Computed values

H loss from adsorbed AlH(CH₃)₂ to give Al(CH₃)₂* and H* on the Al/Ir termination of IrAl(110) after preadsorption of 9.8 F atoms nm⁻², supercell area of 1.02 nm²; RPBE//rev-vdW-DF2 (remark: the layer has a lower arrangement that the search missed; the saddle has no imaginary mode on a rigid slab; the surface itself rearranges; the layer rearranges into a higher form than its reference, and a lower one may exist; the search may have missed a lower arrangement of the layer; may include a further rebuilding of the surface); transition-state level on the energy profile, with the gas-phase reactant as zero -2.73 eV
3% biaxially expanded Au(111); r²SCAN+rVV10; electron work function 5.1 eV
wurtzite ZnO with Ca on 25% of the cation sites, (0001) film at +1% biaxial strain, one quasi-random Zn36Ca12O48 cell, lowest unconstrained path found for polarization reversal in 48 formula units; DFT (LDA) (remark: not checked against measurements); polarisation switching barrier 44.0 meV per formula unit
monoclinic hafnium oxide, Liᵢ–Sc(Hf) pair, charge 0, atom: Sc with 7 O at 2.07 to 2.37 Å and 1 Li at 2.36 Å, part of the defect; PBEsol ΔSCF on r²SCAN geometries (remark: such values missed their lab check, which had only other elements); Sc 2p binding energy minus that of scandium substituting for hafnium in charge state -1 0.13 eV
CHCHCCO adsorbed on Rh(100); rev-vdW-DF2; sum of net atomic Bader charges over the adsorbate -0.58 e; work function shift on adsorption at 1 adsorbate per 1.16 nm² 0.03 eV; highest unscaled harmonic adsorbate frequency ω_max 2995 cm-1
monoclinic zirconia, La(Zr)–Hf(Zr) pair, charge 0, spin 1/2, about C1 symmetry, nucleus: Hf with 7 O at 2.02 to 2.50 Å, part of the defect, 2.04 Å from the atom with the most spin; PBEsol on HSE06 geometries (remark: a lower, rearranged state exists; the isotropic part lacks core polarization); Hf-177 isotropic HFCC -14.0 MHz; ¹⁷⁷Hf dipolar HFC A_dip (A∥ = A_iso + 2A_dip) -0.60 MHz
ZrN [Fm-3m], interstitial Mg; DFT-r2SCAN; partial charge on magnesium from Bader analysis 1.61 e; Mg magnetic moment 0 Bohr magnetons; relaxation volume 17.2 Å³; minimum Mg-N distance 1.97 Å; minimum Mg-Zr distance 2.38 Å
the reaction Al(CH3)3* → Al(CH3)2* + CH3* on Al-terminated RuAl(100) precovered with 11.2 CO per nm², 1.07 nm² cell; harmonic transition-state theory on RPBE//rev-vdW-DF2 (remark: it may split as it lands; the surface itself rearranges; the layer rearranges into a higher form than its reference, and a lower one may exist; the path may rise further; only an estimate, as no saddle converged; the reactant is unbound in this method, so this means little); log10 of the forward rate constant in s⁻¹ at 200 °C -63.4; log10 of the forward rate constant in s⁻¹ at 300 °C -50.9; log10 of the forward rate constant in s⁻¹ at 400 °C -42.2
gaseous MoO2Cl(NMe2), name: chloro(dimethylamido)dioxomolybdenum; G0W0@ωB97X-D3(BJ)//ωB97X-D3(BJ) (remark: not checked against measurements); vertical ionization energy from occupied level 13 (counted from the HOMO, degenerate levels as one) 16.6 eV; vertical ionization energy from occupied level 14 (counted from the HOMO, degenerate levels as one) 17.0 eV; vertical ionization energy from occupied level 15 (counted from the HOMO, degenerate levels as one) 21.2 eV; vertical ionization energy from occupied level 16 (counted from the HOMO, degenerate levels as one) 24.0 eV; vertical ionization energy from occupied level 17 (counted from the HOMO, degenerate levels as one) 24.4 eV; vertical ionization energy from occupied level 18 (counted from the HOMO, degenerate levels as one) 27.9 eV
zincblende gallium arsenide, point defect Pd(Ga), M_tot = 3 μ_B at q = 0, M_tot = 2 μ_B at q = -1; DD-r²SCAN (remark: the spin is unsure; from an extrapolated curve; such barriers missed their lab check, and real ones can be far lower); classical barrier to electron trapping by the defect in charge state 0, from configuration-coordinate curves 0.67 eV; hole capture barrier E_b (classical, CCD, initial charge state q = -1) 0.47 eV
*SiF₃I → *SiF₂I + *F on the Co/Si-terminated CoSi₂(110) facet; harmonic transition-state theory on rev-vdW-DF2 (remark: this method missed its lab check on barriers; the path may rise further; only an estimate, as no saddle converged); log10 of the forward rate constant in s⁻¹ at 200 °C 8.9; log10 of the forward rate constant in s⁻¹ at 300 °C 9.5; log10 of the forward rate constant in s⁻¹ at 400 °C 9.9; common logarithm of the rate constant of the back reaction in s⁻¹ per site, at 300 °C and unit coverages 2.0; log10 of the reactive sticking coefficient at 300 °C -2.7
amorphous indium gallium oxide with an atomic In:Ga ratio of 3:1, O atom (bonded to 4 In; 3.80 Å from the defect) at an O vacancy holding one H (charge -1; as H on metal; the missing O was bonded to 4 In; nearest metals In at 1.7 Å, In at 2.3 Å, In at 2.4 Å, In at 2.7 Å and In at 3.2 Å); LAK on r²SCAN geometries (remark: such values missed their lab check; a learned potential made the glass; it may ionize in a larger cell; metals trap two of the electrons, and in HSE06 such forms are almost never as stable as charge +1; the sign means little, as η is near 1); oxygen-17 quadrupolar coupling C_Q -2.41 MHz
gaseous TeO2Br2, name: dibromodioxotellurium; G0W0@ωB97X-D3(BJ)//ωB97X-D3(BJ); vertical ionization energy from occupied level 1 (counted from the HOMO, degenerate levels as one) 11.6 eV
(010)-oriented β-Ga₂O₃ with a hydroxylated surface, 5.8 terminal and 5.8 bridge-bonded OH per nm², reaction O-H* + Ga(iPr)3 → O-Ga(iPr)2* + C3H8 (first ligand exchange), 1.37 nm² supercell; r²SCAN+rVV10 (remark: this method missed its lab check on barriers); activation energy with respect to the adsorbed reactant 0.90 eV; saddle-point energy relative to the separated reactants -0.55 eV; reverse barrier from the adsorbed products 1.87 eV; overall energy barrier including desorption (largest rise from any state to a later one) 0.90 eV
4H-SiC [P63mc], C on Si's site next to C on Si's site, in its lowest form at each charge; DD-r²SCAN (remark: the pair may not be bound; not checked against measurements); relaxation volume in charge state 0 -19.3 Å³; slope of the defect formation energy versus biaxial strain in the (001) plane (tensile positive) for charge state 0 521 meV/%; lowest slope of formation energy vs. tensile strain among defect orientations, uniaxial stress along [100], charge 0 202 meV/%; rate of change of the formation energy with uniaxial-stress tensile strain along [100], q = 0, highest value over orientations 219 meV/%
amorphous multicomponent oxide with In, Ga and Zn cations in a mole ratio of 1:1:4, O atom (bonded to 1 In, 2 Ga and 1 Zn; to 1 In and 2 Ga without the defect; 2.63 Å from the defect) at interstitial H (charge +1; as a hydroxyl; nearest metals Zn at 2.4 Å, Ga at 2.4 Å, Zn at 2.6 Å, In at 2.7 Å and Ga at 2.8 Å); HSE06 on r²SCAN geometries (remark: such values missed their lab check; a learned potential made the glass; includes a lasting rearrangement of the glass); oxygen-17 quadrupolar coupling C_Q 4.20 MHz